Computed values

Calculations on TaSe4 (C2/m, #12) with r2SCAN+rVV10 yield a volumetric mass density of 6.55 g cm⁻³, a formation energy with respect to competing phases of 226 meV/atom, a cohesive energy per atom of 4.21 eV atom⁻¹ and a DOS(EF) of 0.11 per eV per atom.
Calculations on UOI (P4/nmm, #129) with r2SCAN+D4 yield a ΔEf of -2.52 eV atom⁻¹.